Simulation summary

Calculations on Cd-MOF-74 with Mg substituted at 3 of the six metal sites and F on the linker rings with r²SCAN-D4 yield a PH3 binding strength of 79.4 kJ mol⁻¹, a density of 1.32 g/cc and a pore-limiting diameter (PLD) of 10 Å.
Calculations on Cd-MOF-74 with Ni substituted at 3 of the six metal sites and H on the linker rings with the DFT code (rVV10) yield a PH3 binding strength of 88.3 kJ mol⁻¹, a CO2 binding strength of 42.4 kJ mol⁻¹, a largest pore cavity diameter d_LCD of 11.6 Å and a pore-limiting diameter (PLD) of 11 Å.
With PBE-D3, we obtain for Mg MOF-74 with Mg on 1 of six sites and Cl on its rings a PH3 binding strength of 68.1 kJ mol⁻¹, a CO2 binding strength of 47.9 kJ mol⁻¹, a largest pore cavity diameter d_LCD of 9.99 Å and a pore-limiting diameter (PLD) of 8.6 Å.
Calculations on Mg-MOF-74 with Ni substituted at 1 of the six metal sites and N on the linker rings with PBE-D3 yield a PH3 binding strength of 94.4 kJ mol⁻¹, a density of 0.981 g/cc, a largest pore cavity diameter d_LCD of 11.2 Å and a pore-limiting diameter (PLD) of 10 Å.
With r²SCAN-D4, we obtain for Zn-MOF-74 with Mg substituted at 1 of the six metal sites and H on the linker rings a PH3 binding strength of 69.0 kJ mol⁻¹, a CO2 binding strength of 51.7 kJ mol⁻¹, a largest pore cavity diameter d_LCD of 11.5 Å and a pore-limiting diameter (PLD) of 11 Å.
Calculations on Zn-MOF-74 with Zn at 3 of the six metal sites and F on the linker rings with PBE-D4 yield a PH3 binding strength of 82.8 kJ mol⁻¹, a density of 1.41 g/cc, a largest pore cavity diameter d_LCD of 11.3 Å and a pore-limiting diameter (PLD) of 10 Å.
Calculations on Zn-MOF-74 with Mn substituted at 3 of the six metal sites and F on the linker rings with PBE-D4 yield a PH3 binding strength of 72.1 kJ mol⁻¹, a density of 1.29 g/cc, a largest pore cavity diameter d_LCD of 11.6 Å and a pore-limiting diameter (PLD) of 10 Å.
Calculations on Mg-MOF-74 with Mn substituted at 2 of the six metal sites and Cl on the linker rings with r²SCAN-D4 yield a PH3 binding strength of 73.2 kJ mol⁻¹, a density of 1.24 g/cc, a largest pore cavity diameter d_LCD of 9.93 Å and a pore-limiting diameter (PLD) of 8.5 Å.